{"formula": "Pb2SSe", "sg": "Pmm2", "xc": "DFT-PBE", "remark": "doubtful", "orientationally averaged effective hole mass (harmonic average) [m_e]": 0.132}
{"formula": "Cs2PdAgF6", "sg": "Fm-3m", "xc": "vdW-DF-cx", "mean atomic volume [Å³ per atom]": 17}